single Zr atom on S-deficient freestanding monolayer 1T-PtS$_2$, one S atom removed from the top surface, relaxed adsorption configuration, approached from below | r2SCAN+rVV10 (remark: this method missed its lab check) | out-of-plane position relative to the sheet centre plane -2.32 Å
one Sc atom on substrate-free monolayer 1H-MoTe$_2$ with an isolated O_Te point defect in the top Te sublayer, where the adatom comes to rest after approaching the upper face | r2SCAN+rVV10 (remark: this method missed its lab check) | out-of-plane position relative to the sheet centre plane 2.52 Å
one He guest atom on free-standing monolayer 1H-MoS$_2$ in which one S of the top face is swapped for O, saddle-point configuration for penetration | r2SCAN+rVV10 | height h relative to the sheet's mid-plane (positive above) -0.55 Å | radial distance from the surface normal through the defect centre 1.70 Å | QTAIM charge of He -0.09 e | shortest distance between the guest He and the Mo atoms of the sheet 1.80 Å | average in-plane displacement of the opening's nearest atoms away from the guest 0.14 Å | maximal single-atom displacement in the host sheet 0.22 Å
single Pb atom on S-deficient freestanding monolayer 1T-SnS$_2$, one S atom removed from the top surface, relaxed adsorption configuration, approached from below | r2SCAN+rVV10 (remark: this method missed its lab check) | out-of-plane position relative to the sheet centre plane -3.39 Å
single F atom on a freestanding 1H-WS$_2$ monolayer with one S vacancy in the top surface, from-below landing configuration | r2SCAN+rVV10 | height h relative to the sheet's mid-plane (positive above) -2.98 Å | QTAIM charge of F -0.62 e | PAW-sphere magnetic moment of F 0.01 μB | shortest distance between the guest F and the S atoms of the sheet 1.66 Å | maximal single-atom displacement in the host sheet 0.33 Å | total spin magnetic moment 1 μB
single Ar atom on a freestanding 1H-MoSe$_2$ monolayer with one Se vacancy in the top surface, saddle-point configuration for penetration | r2SCAN+rVV10 (remark: bonds of the sheet break open; new bonds form within the sheet) | height h relative to the sheet's mid-plane (positive above) -1.18 Å | radial distance from the surface normal through the defect centre 1.35 Å | QTAIM charge of Ar -0.07 e | shortest distance between the guest Ar and the Mo atoms of the sheet 2.47 Å | average in-plane displacement of the opening's nearest atoms away from the guest 1.56 Å | maximal single-atom displacement in the host sheet 1.59 Å
single Cl atom on a freestanding 1H-WS$_2$ monolayer with one S vacancy in the top surface, where it ends up when dropped from above | r2SCAN+rVV10 | height h relative to the sheet's mid-plane (positive above) 1.79 Å | QTAIM charge of Cl -0.54 e | PAW-sphere magnetic moment of Cl 0.07 μB | shortest distance between the guest Cl and the W atoms of the sheet 2.49 Å | maximal single-atom displacement in the host sheet 0.21 Å | total spin magnetic moment 1 μB